Computed values

compound; symmetry; case; method; remark; result
CaAl2HfO6; Imm2; +2.4% uniaxial strain along [100], other dimensions held; DFT-PBEsol; -; "harmonic average of the effective mass of holes over crystal directions 1.232 m_e; total energy per atom referenced to zero strain 5.147 meV/atom; uniaxial stress σ (positive in tension) 7.275 GPa"
K2AgTaS4; Fddd, No. 70; -; DFT-r2SCAN; -; harmonic average of the effective mass of holes over crystal directions 1.397 m_e
GaAl2B3N6; P3m1, No. 156; sheared by +4.5% between the [11-20] and [1-100] axes; DFT-PBEsol; -; "harmonic average of the effective mass of holes over crystal directions 0.709 m_e; total energy per atom referenced to zero strain 6.581 meV/atom; tangential stress 5.439 GPa"
Sc2InGaO6; R3, No. 146; under uniaxial strain of -1% in the [0001] direction; DFT-PBEsol; doubtful; harmonic average of the effective mass of holes over crystal directions 1.412 m_e